With rev-vdW-DF2//r2SCAN+rVV10, we obtain for the reaction O-H* + HfCl4 → O-HfCl3* + HCl (first ligand exchange) on AlN(10-10), outermost Al atoms each bonded to one OH, outermost N atoms each bonded to one H (0.93 nm² simulation cell) (remark: not checked against measurements; other bonds change too) a reaction energy (from the separated reactants to the separated products) of -0.93 eV.